Simulation summary

Within rVV10, ordered SnSe₁.₅Te₀.₅ [Pm, #6] (remark: doubtful: it relaxed to a cell whose proportions differ from the given one's by over 8%) is found to have a density of states within about 0.4 eV of the Fermi level of 0.424 states/eV per atom.

A (101) slab of AlCr₄V (film thickness ~8 Å) was studied in r2SCAN (remark: doubtful), where its computed band gap equals 0.00 eV.